DFT results

We ran DFT-r2SCAN on C-substituted AlAs (F-43m, 1.56% C occupancy on the Al site, 3.4×10²⁰ cm⁻³) (periodic dopants in the neutral charge state, lattice vectors of the r2SCAN-relaxed undoped host, spin-orbit effects omitted) (remark: not checked against measurements) and found that its C contribution to the conduction band minimum is 2.9 % and its Ec(minority spin) − Ec(majority spin) is 0.013 eV.